Relaxed structures from a DFT study of interstitial O near the interface of amorphous ZrO2 on amorphous Al2O3

They can include metastable forms and reference structures, such as a clean host or a free molecule. Learned potentials proposed many of the starting structures, and made any amorphous part.

A periodic cell (Al52O159Zr40), relaxed in r2SCAN:
251
Lattice="11 0 0 0 11 0 0 0 23.5601" pbc="T T T"
O 0.707 4.501 0.132
Al 3.291 7.123 0.077
Zr 0.023 6.552 0.153
Zr 4.622 2.236 0.425
Zr 1.116 9.462 0.361
O 9.607 3.092 0.513
O 3.732 5.394 0.542
O 7.083 7.229 0.506
O 2.314 0.146 0.562
Zr 8.129 1.782 0.805
O 10.098 8.285 1.023
Zr 4.49 9.97 1.044
Zr 8.035 8.895 1.052
O 1.653 7.547 1.279
O 4.38 7.755 1.413
O 8.615 10.928 1.404
O 7.444 4.959 1.587
O 0.852 1.933 1.66
O 6.326 9.809 1.73
Zr 5.366 5.764 1.865
O 4.351 1.044 1.991
O 5.007 3.643 2.004
O 10.231 5.853 2.096
Zr 0.016 3.8 2.156
O 0.759 9.821 2.364
O 6.973 1.603 2.555
O 3.333 9.848 2.713
Zr 2.091 0.585 2.758
Zr 10.665 8.064 3.023
O 1.63 4.295 3.086
O 8.533 8.925 3.093
Zr 2.993 7.899 3.245
Zr 8.305 5.329 3.396
O 3.957 6.107 3.36
O 6.663 6.691 3.356
Zr 7.491 10.793 3.433
Zr 5.212 2.349 3.59
O 9.518 3.597 3.573
O 1.26 7.059 3.92
O 3.308 1.585 4.107
O 9.142 0.736 4.174
O 6.968 3.898 4.207
O 9.422 6.951 4.369
O 6.108 9.557 4.379
O 1.016 0.726 4.481
Zr 2.705 4.958 4.607
O 4.437 3.87 4.702
Zr 7.491 7.949 4.843
O 10.921 8.976 4.915
Zr 8.399 2.488 5.027
O 6.56 1.394 5.103
O 3.493 8.359 5.141
Zr 10.444 10.822 5.541
O 8.502 9.692 5.628
O 1.851 3.405 5.697
O 7.578 5.968 5.659
Zr 2.362 1.415 5.98
Zr 5.875 4.744 5.96
Zr 10.929 7.14 5.997
O 1.644 5.928 6.146
Zr 4.842 9.531 6.06
O 4.204 0.494 6.29
O 10.068 1.941 6.282
O 10.259 5.164 6.292
O 4.215 5.896 6.408
O 6.537 8.335 6.614
O 7.775 3.472 6.708
O 1.341 10.876 6.819
O 4.963 3.281 7.205
Zr 0.81 4.177 7.276
O 1.1 8.13 7.332
Zr 5.798 1.423 7.505
Zr 8.548 5.27 7.519
Zr 2.926 7.01 7.519
O 9.405 7.322 7.644
Zr 7.858 9.702 7.57
O 9.979 10.431 7.603
O 7.844 0.822 7.667
O 3.821 8.873 7.74
O 6.483 5.364 7.927
O 5.881 10.362 7.92
O 1.555 2.332 7.955
Zr 9.625 1.626 8.261
O 10.067 3.783 8.457
Zr 0.812 9.829 8.483
O 1.647 5.554 8.578
O 4.068 0.993 8.943
Zr 5.225 4.281 9.033
O 6.248 2.45 9.258
O 2.692 8.075 9.458
O 8.396 9.287 9.508
Zr 4.286 9.976 9.518
O 0.014 0.727 9.562
O 8.571 5.604 9.565
O 4.177 6.045 9.571
O 3.347 3.568 9.651
Zr 2.238 1.728 9.804
Zr 9.474 7.456 9.931
O 2.21 10.555 9.856
O 8.971 2.197 10.125
O 0.112 8.694 10.099
O 5.758 8.497 10.183
Zr 2.351 5.146 10.45
Zr 9.586 4.109 10.636
O 2.261 7.329 10.613
O 0.953 3.671 10.656
O 5.786 10.941 10.722
Zr 5.558 1.891 11.095
O 5.588 4.054 11.099
O 10.565 6.049 11.135
Zr 4.486 7.326 11.2
Zr 7.281 9.647 11.194
Zr 10.159 0.907 11.477
O 3.639 1.687 11.499
O 8.436 7.864 11.607
O 3.656 9.184 11.559
Zr 1.525 9.062 11.725
O 1.241 1.42 11.836
O 8.195 0.372 11.943
O 8.219 4.487 12.154
O 3.228 5.839 12.248
O 10.173 2.8 12.264
Al 6.499 4.839 12.311
O 6.158 6.582 12.255
Al 0.885 3.197 12.401
O 10.884 10.122 12.352
O 6.42 2.109 12.936
Al 10.767 6.287 12.889
Al 2.704 1.244 12.958
Al 7.557 7.372 13.138
O 1.114 7.485 13.06
O 6.958 9.12 13.175
O 0.666 4.797 13.257
O 2.063 10.464 13.447
Al 8.067 1.365 13.527
O 2.208 2.916 13.587
O 9.094 6.338 13.711
O 4.207 0.639 13.839
Al 2.734 6.563 13.831
O 9.787 0.794 13.861
O 6.602 4.635 14.069
O 3.545 8.172 14.136
Al 0.265 10.714 14.099
Al 8.389 4.582 14.154
Al 5.583 1.537 14.411
Al 3.563 10.005 14.441
O 8.612 2.849 14.464
O 6.996 0.478 14.729
O 4.365 5.867 14.687
Al 6.832 9.705 14.848
Al 1.499 4.085 14.876
O 6.758 7.33 14.917
O 0.822 1.209 15.104
Al 10.183 2.145 15.11
Al 4.897 7.534 15.199
Al 5.382 4.618 15.324
O 1.932 5.825 15.279
O 5.158 9.495 15.442
O 10.772 9.653 15.414
O 10.801 3.836 15.517
O 5.187 2.827 15.567
O 8.197 9.183 15.841
O 8.403 5.221 15.98
O 3.022 10.774 15.963
Al 8.18 7.311 16.095
Al 2.16 1.323 16.248
O 2.361 3.182 16.195
O 9.957 7.087 16.398
O 9.596 1.222 16.504
Al 10.213 5.195 16.627
Al 9.289 10.419 16.558
Al 0.032 8.461 16.696
O 4.299 7.372 16.865
Al 2.232 6.245 17.014
O 5.825 4.889 17.074
Al 4.322 10.297 17.179
Al 5.468 2.413 17.334
O 1.605 7.92 17.34
O 5.25 0.743 17.419
O 7.213 2.847 17.541
Al 7.615 4.655 17.512
O 0.685 5.504 17.558
O 7.333 7.155 17.681
Al 8.473 1.654 17.758
O 10.318 9.695 17.827
O 7.99 10.974 17.816
O 2.448 1.53 17.953
Al 2.502 3.375 17.983
Al 5.593 7.626 18.012
O 9.543 4.36 18.11
O 3.162 5.173 18.093
O 5.527 9.352 18.204
O 2.961 10.063 18.401
O 4.37 3.157 18.598
Al 4.874 4.977 18.648
Al 2.119 8.648 18.878
Al 6.884 10.215 18.912
O 1.124 3.535 19.145
Al 0.111 5.043 19.232
O 9.103 2.047 19.325
O 7.58 5.107 19.255
O 5.288 6.582 19.37
Al 10.667 10.367 19.429
Al 2.654 0.491 19.46
Al 7.991 6.94 19.456
O 9.725 6.824 19.651
O 7.655 8.823 19.702
O 0.827 0.619 19.754
Al 8.777 3.826 19.777
O 0.661 8.973 19.834
O 1.106 6.224 20.176
O 3.031 7.907 20.165
O 6.668 0.412 20.272
Al 0.958 2.295 20.395
O 2.712 1.988 20.482
O 5.312 4.426 20.456
Al 3.942 3.2 20.584
Al 10.99 7.538 20.596
O 9.417 10.773 20.571
Al 8.23 1.266 20.715
O 10.217 4.229 20.74
O 3.718 10.621 20.765
O 7.795 3.028 21.049
Al 2.675 6.3 21.006
Al 5.695 6.071 21.183
O 7.251 6.936 21.18
O 2.952 4.517 21.343
Al 5.245 0.275 21.444
Al 7.226 8.674 21.41
Al 3.942 8.865 21.385
O 5.034 2.21 21.593
O 5.642 9.35 21.691
Al 6.343 3.452 21.845
O 4.304 6.944 21.94
O 0.413 2.403 22.099
O 0.049 8.061 22.291
Al 9.5 10.616 22.324
O 8.434 0.999 22.482
Al 10.318 3.847 22.55
O 6.348 5.059 22.604
O 8.38 9.277 22.591
O 1.938 6.348 22.663
O 9.392 5.495 22.935
O 3.097 8.914 23.042
Al 2.47 4.537 23.114
O 0.043 10.951 23.059
O 5.086 0.34 23.221
O 2.741 2.766 23.435
Al 1.251 1.525 23.485
O 6.562 2.691 23.497
Al 7.728 5.688 23.515

A periodic cell (Al52O159Zr40), relaxed in r2SCAN:
251
Lattice="11 0 0 0 11 0 0 0 23.5601" pbc="T T T"
O 0.706 4.501 0.132
Al 3.29 7.122 0.077
Zr 0.022 6.551 0.153
Zr 4.622 2.236 0.425
Zr 1.115 9.462 0.361
O 9.606 3.092 0.513
O 3.731 5.394 0.542
O 7.083 7.229 0.505
O 2.314 0.146 0.562
Zr 8.128 1.782 0.805
O 10.097 8.284 1.023
Zr 4.49 9.97 1.044
Zr 8.034 8.895 1.052
O 1.653 7.547 1.278
O 4.38 7.755 1.413
O 8.615 10.927 1.404
O 7.444 4.959 1.587
O 0.852 1.933 1.659
O 6.325 9.808 1.73
Zr 5.366 5.763 1.865
O 4.35 1.044 1.991
O 5.007 3.643 2.004
O 10.23 5.852 2.096
Zr 0.015 3.8 2.156
O 0.759 9.821 2.364
O 6.972 1.602 2.554
O 3.333 9.847 2.713
Zr 2.091 0.585 2.758
Zr 10.664 8.063 3.023
O 1.63 4.295 3.086
O 8.532 8.925 3.093
Zr 2.993 7.898 3.245
Zr 8.304 5.329 3.396
O 3.956 6.106 3.36
O 6.662 6.691 3.356
Zr 7.49 10.793 3.433
Zr 5.212 2.349 3.59
O 9.518 3.596 3.573
O 1.26 7.059 3.92
O 3.308 1.585 4.106
O 9.142 0.736 4.174
O 6.968 3.898 4.207
O 9.422 6.95 4.369
O 6.108 9.556 4.379
O 1.015 0.726 4.481
Zr 2.705 4.957 4.607
O 4.436 3.869 4.702
Zr 7.49 7.949 4.843
O 10.92 8.976 4.915
Zr 8.398 2.487 5.027
O 6.56 1.394 5.102
O 3.493 8.358 5.142
Zr 10.444 10.822 5.54
O 8.501 9.691 5.628
O 1.851 3.404 5.698
O 7.577 5.967 5.659
Zr 2.361 1.415 5.981
Zr 5.874 4.743 5.961
Zr 10.928 7.14 5.997
O 1.643 5.927 6.146
Zr 4.841 9.531 6.059
O 4.204 0.493 6.289
O 10.067 1.941 6.282
O 10.258 5.164 6.292
O 4.215 5.895 6.408
O 6.536 8.335 6.614
O 7.774 3.472 6.708
O 1.341 10.876 6.819
O 4.962 3.281 7.205
Zr 0.809 4.177 7.276
O 1.099 8.13 7.332
Zr 5.798 1.423 7.505
Zr 8.547 5.27 7.519
Zr 2.925 7.01 7.518
O 9.404 7.322 7.644
Zr 7.858 9.701 7.57
O 9.979 10.431 7.603
O 7.843 0.822 7.668
O 3.82 8.873 7.74
O 6.482 5.363 7.927
O 5.88 10.362 7.92
O 1.554 2.332 7.955
Zr 9.625 1.626 8.261
O 10.066 3.782 8.457
Zr 0.812 9.828 8.483
O 1.647 5.554 8.578
O 4.066 0.992 8.941
Zr 5.225 4.28 9.033
O 6.247 2.449 9.258
O 2.692 8.074 9.458
O 8.396 9.287 9.508
Zr 4.285 9.975 9.518
O 0.013 0.726 9.562
O 8.57 5.604 9.565
O 4.177 6.044 9.571
O 3.346 3.568 9.651
Zr 2.238 1.727 9.804
Zr 9.474 7.455 9.931
O 2.209 10.555 9.857
O 8.971 2.197 10.125
O 0.111 8.694 10.099
O 5.758 8.497 10.182
Zr 2.35 5.146 10.45
Zr 9.586 4.109 10.636
O 2.261 7.329 10.613
O 0.952 3.671 10.656
O 5.785 10.94 10.721
Zr 5.559 1.891 11.096
O 5.588 4.053 11.099
O 10.565 6.049 11.136
Zr 4.485 7.325 11.199
Zr 7.28 9.647 11.194
Zr 10.158 0.907 11.477
O 3.639 1.686 11.499
O 8.435 7.864 11.607
O 3.656 9.184 11.559
Zr 1.524 9.061 11.725
O 1.241 1.42 11.836
O 8.194 0.372 11.943
O 8.219 4.486 12.154
O 3.228 5.839 12.248
O 10.173 2.8 12.264
Al 6.499 4.839 12.312
O 6.157 6.581 12.255
Al 0.885 3.197 12.401
O 10.884 10.122 12.352
O 6.42 2.109 12.937
Al 10.767 6.287 12.889
Al 2.704 1.244 12.958
Al 7.557 7.372 13.138
O 1.113 7.485 13.06
O 6.958 9.12 13.175
O 0.666 4.797 13.257
O 2.063 10.464 13.446
Al 8.066 1.365 13.528
O 2.207 2.915 13.587
O 9.094 6.338 13.711
O 4.206 0.639 13.839
Al 2.734 6.563 13.831
O 9.786 0.793 13.861
O 6.602 4.635 14.069
O 3.544 8.172 14.137
Al 0.265 10.714 14.099
Al 8.389 4.582 14.154
Al 5.582 1.536 14.412
Al 3.562 10.005 14.441
O 8.611 2.848 14.464
O 6.996 0.478 14.73
O 4.365 5.867 14.687
Al 6.831 9.705 14.848
Al 1.499 4.085 14.876
O 6.758 7.33 14.917
O 0.822 1.209 15.104
Al 10.182 2.145 15.11
Al 4.897 7.534 15.199
Al 5.382 4.619 15.324
O 1.931 5.825 15.279
O 5.158 9.495 15.442
O 10.771 9.652 15.413
O 10.801 3.836 15.517
O 5.187 2.827 15.567
O 8.196 9.182 15.841
O 8.403 5.221 15.98
O 3.021 10.773 15.963
Al 8.18 7.311 16.095
Al 2.159 1.323 16.248
O 2.361 3.182 16.195
O 9.957 7.087 16.398
O 9.596 1.221 16.504
Al 10.213 5.194 16.627
Al 9.288 10.419 16.558
Al 0.031 8.461 16.696
O 4.299 7.372 16.865
Al 2.231 6.245 17.014
O 5.825 4.889 17.075
Al 4.322 10.296 17.178
Al 5.468 2.413 17.334
O 1.604 7.92 17.34
O 5.249 0.743 17.418
O 7.212 2.847 17.541
Al 7.614 4.654 17.512
O 0.685 5.504 17.558
O 7.333 7.155 17.681
Al 8.473 1.654 17.757
O 10.318 9.695 17.827
O 7.989 10.974 17.816
O 2.447 1.53 17.953
Al 2.501 3.374 17.983
Al 5.593 7.626 18.012
O 9.543 4.36 18.11
O 3.162 5.173 18.093
O 5.527 9.352 18.205
O 2.961 10.062 18.401
O 4.37 3.157 18.598
Al 4.874 4.977 18.648
Al 2.119 8.648 18.878
Al 6.885 10.214 18.913
O 1.123 3.535 19.145
Al 0.11 5.043 19.232
O 9.102 2.047 19.325
O 7.579 5.107 19.255
O 5.287 6.582 19.37
Al 10.667 10.367 19.429
Al 2.654 0.491 19.46
Al 7.99 6.939 19.457
O 9.725 6.824 19.651
O 7.655 8.822 19.703
O 0.826 0.619 19.755
Al 8.777 3.826 19.777
O 0.661 8.973 19.834
O 1.106 6.224 20.176
O 3.03 7.907 20.165
O 6.668 0.412 20.272
Al 0.958 2.295 20.395
O 2.711 1.988 20.482
O 5.312 4.425 20.456
Al 3.942 3.2 20.584
Al 10.99 7.538 20.596
O 9.416 10.772 20.571
Al 8.229 1.266 20.715
O 10.217 4.228 20.74
O 3.718 10.621 20.765
O 7.795 3.028 21.049
Al 2.675 6.3 21.006
Al 5.695 6.07 21.183
O 7.251 6.936 21.18
O 2.952 4.516 21.343
Al 5.245 0.275 21.444
Al 7.226 8.673 21.41
Al 3.942 8.865 21.384
O 5.034 2.21 21.592
O 5.642 9.35 21.691
Al 6.342 3.452 21.845
O 4.304 6.944 21.94
O 0.413 2.403 22.099
O 0.049 8.06 22.291
Al 9.5 10.616 22.324
O 8.433 0.998 22.482
Al 10.318 3.846 22.55
O 6.348 5.059 22.604
O 8.38 9.277 22.591
O 1.938 6.348 22.663
O 9.392 5.495 22.935
O 3.097 8.913 23.042
Al 2.469 4.536 23.114
O 0.043 10.951 23.059
O 5.086 0.339 23.221
O 2.74 2.766 23.435
Al 1.25 1.524 23.485
O 6.561 2.691 23.497
Al 7.727 5.687 23.515

A periodic cell (Al52O159Zr40), relaxed in r2SCAN:
251
Lattice="11 0 0 0 11 0 0 0 23.5601" pbc="T T T"
O 0.688 4.501 0.122
Al 3.259 7.129 0.086
Zr 0.003 6.549 0.156
Zr 1.093 9.459 0.339
Zr 4.609 2.228 0.413
O 9.59 3.089 0.508
O 3.71 5.397 0.54
O 7.049 7.233 0.513
O 2.298 0.137 0.557
Zr 8.114 1.769 0.81
O 10.045 8.275 1.013
Zr 7.989 8.917 1.055
Zr 4.452 9.972 1.058
O 1.64 7.558 1.255
O 4.35 7.757 1.425
O 8.602 10.917 1.386
O 7.419 4.956 1.586
O 0.833 1.931 1.651
O 6.283 9.822 1.768
Zr 5.341 5.758 1.852
O 4.313 1.031 1.977
O 4.98 3.63 2.002
Zr 10.984 3.8 2.141
O 10.199 5.837 2.084
O 0.704 9.842 2.333
O 6.937 1.571 2.539
O 3.29 9.829 2.742
Zr 2.052 0.573 2.751
O 1.625 4.312 3.019
Zr 10.605 8.108 3.005
O 8.462 8.933 3.103
Zr 2.964 7.886 3.274
Zr 8.273 5.316 3.395
O 3.925 6.091 3.358
O 6.616 6.675 3.351
Zr 7.418 10.777 3.495
Zr 5.191 2.308 3.571
O 9.495 3.59 3.576
O 1.196 7.142 3.856
O 3.302 1.52 4.108
O 9.105 0.74 4.176
O 6.942 3.872 4.21
O 9.36 6.951 4.342
O 6.005 9.512 4.43
O 0.979 0.705 4.472
Zr 2.704 4.884 4.569
O 4.418 3.799 4.711
Zr 7.418 7.92 4.839
O 10.823 8.99 4.906
Zr 8.364 2.488 5.029
O 6.547 1.349 5.061
O 3.393 8.262 5.261
Zr 10.4 10.831 5.53
O 1.797 3.313 5.587
O 7.526 5.944 5.648
O 8.405 9.709 5.618
Zr 2.357 1.352 5.973
Zr 5.834 4.696 5.973
O 1.52 5.893 5.977
Zr 10.829 7.129 5.96
Zr 4.786 9.442 6.158
O 4.188 0.413 6.3
O 10.061 1.966 6.311
O 10.155 5.159 6.268
O 4.15 5.829 6.344
O 6.498 8.269 6.641
O 7.759 3.447 6.725
O 1.317 10.818 6.789
Zr 0.711 4.046 7.127
O 4.971 3.248 7.24
Zr 2.794 6.978 7.334
O 0.992 8.125 7.293
Zr 8.502 5.271 7.53
Zr 5.73 1.373 7.559
O 9.327 7.344 7.624
Zr 7.821 9.647 7.572
O 9.925 10.443 7.582
O 7.773 0.782 7.684
O 1.612 2.274 7.907
O 6.453 5.359 7.92
O 3.73 8.752 7.894
O 5.835 10.277 7.94
Zr 9.524 1.626 8.278
O 1.792 5.226 8.303
O 10.039 3.756 8.454
Zr 0.731 9.867 8.472
O 4.048 0.932 8.912
Zr 5.278 4.261 9.107
O 6.246 2.409 9.292
O 2.139 7.13 9.414
O 10.969 0.729 9.536
O 8.429 9.3 9.512
O 8.593 5.614 9.579
Zr 4.282 9.927 9.586
O 3.402 3.563 9.67
Zr 2.298 1.746 9.77
O 4.372 6.008 9.809
Zr 9.504 7.473 9.936
O 2.186 10.52 9.854
O 0.161 8.688 10.111
O 8.966 2.223 10.166
O 5.805 8.5 10.24
Zr 2.415 5.231 10.288
O 2.825 8.051 10.264
O 0.989 3.767 10.631
Zr 9.659 4.132 10.628
O 5.854 10.943 10.663
O 10.605 6.082 11.121
Zr 5.662 1.862 11.171
O 5.687 3.997 11.159
Zr 7.335 9.67 11.205
Zr 4.624 7.352 11.371
Zr 10.195 0.957 11.486
O 3.729 1.652 11.475
O 8.508 7.895 11.627
Zr 1.602 9.155 11.722
O 3.777 9.313 11.722
O 1.317 1.477 11.772
O 8.217 0.405 11.966
O 3.114 6.039 12.148
O 8.321 4.488 12.195
O 10.263 2.835 12.266
Al 6.605 4.802 12.348
O 6.288 6.542 12.299
O 10.935 10.19 12.333
Al 0.97 3.27 12.362
Al 2.762 1.283 12.931
Al 10.802 6.325 12.871
O 6.481 2.126 13.012
O 1.118 7.556 13.021
Al 7.644 7.384 13.162
O 6.991 9.117 13.179
O 0.724 4.852 13.267
O 2.092 10.521 13.442
Al 8.107 1.367 13.574
O 2.262 2.951 13.568
O 9.152 6.367 13.732
O 4.252 0.669 13.84
Al 2.679 6.619 13.801
O 9.826 0.813 13.871
O 6.672 4.633 14.106
O 3.553 8.18 14.139
Al 0.302 10.745 14.104
Al 8.461 4.591 14.184
Al 3.604 10.026 14.409
Al 5.625 1.533 14.464
O 8.662 2.856 14.493
O 4.394 5.864 14.614
O 7.037 0.463 14.765
Al 1.534 4.119 14.871
O 6.787 7.351 14.933
Al 6.858 9.685 14.86
O 0.858 1.242 15.104
Al 10.231 2.166 15.125
Al 4.908 7.525 15.185
Al 5.407 4.63 15.313
O 1.964 5.865 15.283
O 5.175 9.492 15.428
O 10.808 9.674 15.411
O 10.834 3.869 15.514
O 5.205 2.842 15.58
O 8.235 9.186 15.849
O 3.051 10.789 15.941
O 8.444 5.244 15.994
Al 8.21 7.321 16.113
Al 2.201 1.345 16.237
O 2.391 3.208 16.189
O 9.988 7.106 16.413
O 9.633 1.236 16.515
Al 10.25 5.22 16.638
Al 9.313 10.436 16.561
Al 0.06 8.482 16.697
O 4.306 7.346 16.849
Al 2.277 6.273 17.021
O 5.844 4.905 17.069
Al 4.334 10.311 17.165
Al 5.489 2.426 17.341
O 1.629 7.941 17.345
O 5.277 0.751 17.393
O 7.236 2.861 17.536
Al 7.633 4.67 17.51
O 0.725 5.52 17.562
O 7.346 7.16 17.684
Al 8.495 1.666 17.757
O 10.341 9.71 17.828
O 8.008 10.986 17.816
O 2.474 1.547 17.944
Al 2.519 3.392 17.98
Al 5.601 7.626 18.001
O 9.575 4.382 18.121
O 3.186 5.181 18.103
O 5.537 9.355 18.178
O 2.974 10.079 18.391
O 4.394 3.162 18.601
Al 4.898 4.982 18.652
Al 2.128 8.67 18.884
Al 6.889 10.223 18.901
O 1.139 3.541 19.141
Al 0.131 5.047 19.229
O 9.108 2.061 19.329
O 7.59 5.112 19.252
O 5.301 6.593 19.368
Al 10.672 10.379 19.435
Al 2.661 0.505 19.453
Al 7.99 6.947 19.462
O 0.833 0.634 19.741
O 9.721 6.851 19.661
O 7.648 8.83 19.698
Al 8.789 3.84 19.78
O 0.671 8.99 19.845
O 1.108 6.237 20.173
O 3.038 7.913 20.158
O 6.665 0.422 20.261
Al 0.964 2.305 20.393
O 2.718 1.996 20.479
O 5.319 4.434 20.46
Al 3.949 3.208 20.584
Al 10.994 7.552 20.599
O 9.416 10.782 20.572
Al 8.227 1.276 20.712
O 10.23 4.241 20.74
O 3.715 10.626 20.76
Al 2.676 6.305 21.006
O 7.804 3.043 21.055
Al 5.69 6.079 21.191
O 7.247 6.94 21.184
O 2.954 4.52 21.34
Al 5.245 0.274 21.442
Al 7.22 8.678 21.403
Al 3.939 8.869 21.386
O 5.037 2.213 21.594
O 5.638 9.355 21.679
Al 6.347 3.457 21.853
O 4.295 6.948 21.942
O 0.405 2.404 22.092
O 0.048 8.073 22.297
Al 9.48 10.62 22.328
O 8.41 1 22.479
Al 10.304 3.847 22.546
O 6.335 5.064 22.612
O 8.362 9.281 22.59
O 1.923 6.345 22.655
O 9.373 5.497 22.931
O 3.088 8.918 23.037
O 0.028 10.961 23.05
Al 2.454 4.536 23.108
O 5.073 0.327 23.221
O 2.728 2.764 23.426
Al 1.235 1.522 23.479
O 6.551 2.691 23.502
Al 7.713 5.699 23.521
